{"compound": "GaRhF6", "space_group": "R-3, #148", "method": "r2SCAN meta-GGA", "bulk/shear modulus ratio": 1.25, "speed of sound (longitudinal) [km s⁻¹]": 4.66, "shear sound velocity [km s⁻¹]": 2.90, "average sound velocity [km s⁻¹]": 3.20, "Θ_D [K]": 420, "κ_min [W m-1 K-1]": 1.1}
{"compound": "Ba3Ce2(CO3)5F2", "space_group": "C2/m, #12", "method": "r²SCAN+U", "bulk/shear modulus ratio": 2.17, "speed of sound (longitudinal) [km s⁻¹]": 5.01, "shear sound velocity [km s⁻¹]": 2.68, "average sound velocity [km s⁻¹]": 2.99, "Θ_D [K]": 376, "κ_min [W m-1 K-1]": 1.0}